Simulation summary

α-cristobalite SiO2(101) with 4.9 Si-H per nm², reaction BuSH → SBu* + H* (by S-H scission, opening one of the surface's Si-O bonds; BuSH = butanethiol), 1.63 nm² cell
functional: r²SCAN+rVV10
H-O distance at the transition state (a bond that the reaction forms): 1.06 Å
S-Si distance at the transition state (a bond that the reaction forms): 2.36 Å
S-H distance at the transition state (a bond that the reaction breaks): 1.84 Å
O-Si distance at the transition state (a bond that the reaction breaks): 1.87 Å
lower bound on the transition state's imaginary frequency: 122 cm-1

polar orthorhombic ZrO<sub>2</sub> (space group Pca2₁), (001) film at -2% biaxial strain, lowest unconstrained path found for polarization reversal in 32 formula units
functional: HSE06 on r²SCAN+rVV10 geometries
remark: not checked against measurements; the path passes a structure below both polar states
switching barrier: 31.3 meV per formula unit

amorphous Ga-Zn oxide (Ga:Zn = 1:2), O atom (bonded to 4 Zn; 3.82 Å from the defect) at interstitial H (charge -1; as H on metal; nearest metals Zn at 1.7 Å, Zn at 1.7 Å, Zn at 2.8 Å, Ga at 2.8 Å and Zn at 3.1 Å)
functional: LAK on r²SCAN geometries
remark: such values missed their lab check; a learned potential made the glass; usually not the lowest form at this charge
quadrupole coupling C_Q of ¹⁷O: 2.39 MHz

β-ZrF4(100), ligand transfer F* + Hhfac → hfac* + HF, which hands hfac to a top Zr atom (originally bonded to 6 F), 1.54 nm² cell
functional: RPBE//r²SCAN+rVV10
remark: not checked against measurements
adsorption energy before reaction (negative if bound): 0.41 eV
reaction energy (from the separated reactants to the separated products): 0.62 eV
reaction energy (from the separated reactants to the adsorbed products, before desorption): 0.74 eV
desorption energy of the gaseous product: -0.12 eV

amorphous SiO<sub>2</sub> capped with amorphous Hf<sub>0.5</sub>Zr<sub>0.5</sub>O<sub>2</sub>, Zr atom (bonded to 8 O at 2.05 to 2.48 Å; 2.1 Å into the amorphous Hf0.5Zr0.5O2 from the interface) in a stack
functional: HSE06
remark: one small model of the interface
intrinsic-atomic-orbital (IAO) charge of Zr (ground state): 1.62 e

NiAs-type ScTe (P6<sub>3</sub>/mmc), r2SCAN structure
functional: r²SCAN
remark: without dispersion, so weakly bound layers or chains may lie too far apart
product ρλ of resistivity and mean free path (constant mean free path, along a): 28.0 ×10⁻¹⁶ Ω m²
product ρλ of resistivity and mean free path (constant mean free path, along c): 12.6 ×10⁻¹⁶ Ω m²
product ρλ of resistivity and mean free path (constant mean free path, from the conductivity's mean over directions): 19.9 ×10⁻¹⁶ Ω m²

gas-phase dissociative electron attachment e⁻ + dmamp → (CH3)2NCH2C(O)CH3 + CH3⁻, parent molecule: 1-dimethylamino-2-methyl-2-propoxyl radical
functional: r²SCAN-D4//ωB97X-D3(BJ)
remark: not checked against measurements
thermochemical threshold energy at 0 K: 0.46 eV

TiN(111)/orthorhombic Hf<sub>0.5</sub>Zr<sub>0.5</sub>O<sub>2</sub>/TiN(111) stack with 5.6 additional O atoms per nm², Hf atom (bonded to 6 O at 2.07 to 2.48 Å and 1 C at 2.12 Å; bonded to the added C; 2.8 Å into the orthorhombic Hf0.5Zr0.5O2 from the electrode's outer plane that the polarization points towards) at C on O's site (1.4 Å outside the electrode's outer plane that the polarization points towards) in a stack
functional: PBEsol ΔSCF on r²SCAN geometries
remark: atoms' shifts narrowly missed their lab check; one small model of the interface; the oxide has a head-to-head domain wall; without the defect, a final state screened by an electron from the metal, up to 1 eV under the poorly screened one; a final state screened by an electron from the metal, up to 1 eV under the poorly screened one; the frozen core made Hf's shifts 21% too large in test molecules
core-level Hf 4f binding-energy shift (relative to the same atom without the defect): -0.72 eV
initial-state part of the Hf 4f shift (relative to the same atom without the defect): -0.76 eV
final-state (screening) part of the Hf 4f shift (relative to the same atom without the defect): 0.04 eV

CHC(C)O_ads on ruthenium (10-15)
functional: rev-vdW-DF2
shortest bond from adsorbate C to surface Ru: 1.98 Å
shortest bond from adsorbate O to surface Ru: 2.01 Å
longest C-C bond length within the adsorbate: 1.46 Å
C-H bond length within the adsorbate: 1.11 Å
C-O bond length within the adsorbate: 1.34 Å

freestanding (001)-oriented Hf<sub>0.5</sub>Zr<sub>0.5</sub>O<sub>2</sub> thin film 3 cation layers thick, cut from the ferroelectric orthorhombic Pca2_1 phase, polar axis c, Hf and Zr in alternate planes, 1×2 cell, with 1 × (O²⁻ added on the positive face and O²⁻ taken off on the negative face) per 53 Å² cell, faces named by its polarization as cut
functional: LDA on r²SCAN+rVV10 geometries
remark: not checked against measurements; the film left that phase as it relaxed, and what it became depends on the search
excess energy per surface area (mean of both faces, relative to the crystal): 1.706 J/m²
energy relative to the bulk monoclinic (P21/c) phase: 982.2 meV per cation
energy change from the bare film (per pair of charges put on the faces, negative if favorable): -4.745 eV
vacuum level at the polarization's positive face minus that at its negative face: 0.39 eV

hydroxylated (111) facet of bixbyite-structured In<sub>2</sub>O<sub>3</sub> with 3.4 bridged OH groups/nm², band of the symmetric Mo-O stretch of O bonded to In and Mo (mixed with the skeletal bend at In bonded to six O; one mode per cell) at the reacting site after the step O-H* + MoO2Cl2 → O-MoO2Cl* + HCl, 1.8 nm² cell
functional: PBEsol
remark: the product may have lower forms
mean length of the stretching bonds: 1.731 Å

bare TiN(100) surface, reaction [C6H6N]* + HfCl4 → Cl* + [C6H6N]HfCl3 at a full inhibitor layer of aniline (bound by aniline → C6H6N* + ½ H2; 4.5 per nm²), 1.78 nm² cell
functional: rev-vdW-DF2//r²SCAN+rVV10
remark: not checked against measurements; other bonds change too
reaction energy (from the separated reactants to the separated products): 1.25 eV

zinc-blende InAs (F-43m), C on In's site, charge +1
functional: HSE06 (partly with r²SCAN force constants) + T-matrix
remark: not checked against measurements; the defect's scattering is probably a little low; a weak resonance can come from the cell's size; from a small supercell, whose images affect the defect strongly
resonant phonon-scattering frequency: 2.7 THz

shorted MIM capacitor with Mo(110) electrodes and a tetragonal (P42/nmc) ZrO<sub>2</sub>(100) dielectric, 8 cation planes thick, clamped to the polar phase's lattice, pseudocubic indices, fourfold axis in the plane along the polar phase's long axis, bcc Mo strained to fit the film, abrupt single-domain model
functional: PBEsol on r²SCAN+rVV10 geometries
remark: not checked against measurements
out-of-plane electric field in the film (magnitude): 0.0 MV/cm

gas-phase dissociative ionization e⁻ + MeNO2 → NO2⁺ + CH3 + 2 e⁻, parent molecule: nitromethane
functional: r²SCAN-D4//ωB97X-D3(BJ)
thermochemical threshold energy at 0 K: 11.88 eV

wurtzite-type AlN with magnesium substituted on 16.7% and silicon on 16.7% of the cation sites, (0001) film at -2% biaxial strain, one quasi-random Al32Mg8Si8N48 cell, single domain
functional: LDA
remark: not checked against measurements
elastic constant C11: 400 GPa
elastic constant C12: 165 GPa
elastic constant C13: 113 GPa
elastic constant C33: 392 GPa
elastic constant C44: 98 GPa